| Crystal | Space group | System | Functional | Remark | Result |
|---|---|---|---|---|---|
| orthorhombic Sb2Se3 | Pnma | interstitial H | r²SCAN+rVV10 | - | nearest-neighbor H-Se distance (charge state +1) 1.49 angstrom; nearest-neighbor H-Sb distance (charge state -1) 1.78 angstrom |
| amorphous ternary oxide containing indium and gallium in a mole ratio of 3 to 1 | - | O atom (bonded to 2 In and 1 Ga; 3.03 Å from the defect) at an O vacancy holding one H (charge +1; as H on metal; the missing O was bonded to 3 In and 1 Ga; nearest metals Ga at 1.8 Å, In at 2.2 Å, In at 2.3 Å, In at 2.8 Å and Ga at 3.4 Å) | r2SCAN meta-GGA | not checked against measurements; a learned potential made the glass; without the cell's charged background, about 0.2 eV higher per unit of positive charge; with the core hole its sign may differ | initial-state contribution to the O 1s binding energy shift from the average over O atoms in the defect-free film 0.18 eV; initial-state contribution to the O 1s binding energy shift, referenced to the same atom with no defect present 0.14 eV |
| solid C12H37B2N5Si2 (SMILES CN(C)B(N[Si](C)(C)C)N(B(N(C)C)N(C)C)[Si](C)(C)C) | - | molecular crystal, space group P21/c, 4 formula units per primitive cell | r²SCAN+rVV10//rev-vdW-DF2 | the same calculation in rev-vdW-DF2 missed its lab check on differences between like compounds | static sublimation energy without vibrational contributions 121.3 kJ mol⁻¹; molar enthalpy of sublimation at T = 298 K 117.5 kJ mol⁻¹ |
| non-crystalline TiO2 | - | reaction Ti-O + HCl → Ti-Cl + H-O of one molecule with one Ti-O bond, at one 2.02 Å bond picked as typical, with the attacked Ti bonded to 6 O, and the leaving O to 3 Ti at angles of 101° and 138° to the bond | r²SCAN on r²SCAN+rVV10 geometries | the same calculation in r2SCAN+rVV10 missed its lab check on reaction energies; a learned potential made the glass; other bonds change too; the search is unsure in glasses with a metal; the molecule splits at another bond first; the attacked bond doesn't fully break | energy of reaction from the separated gas molecule and glass, negative when energetically favored 1.45 eV |